Benchmark for Cu2S (P63/mmc)

Density: calculated: HSE06+D3 6.2 g/cm³ | lab: 5.6 g/cm³ (hexagonal chalcocite, pycnometric); 5.8 g/cm³ (hexagonal chalcocite, pycnometric)
Band gap: calculated: HSE06+D3 0.00 eV | lab: 1.2 eV (hexagonal, p-type)
Formation energy: calculated: HSE06+D3 -0.131 eV/atom | lab: -19 kcal/mol, or -0.275 eV/atom (formation enthalpy, II, 298 K)